Simulation summary

## Ta5Ru6Sb (Immm)
r2SCAN results
bulk modulus: 261 GPa

## In (Fddd)
r2SCAN results
bulk modulus: 42 GPa
measured: In (I4/mmm): bulk modulus = 41.1 GPa (300 K)

## BaSe₂S (P4̄2₁m)
r²SCAN+rVV10 results
bulk modulus: 37 GPa

## Ni₂Ti₄P₃ (Amm2)
r2SCAN results
bulk modulus: 187 GPa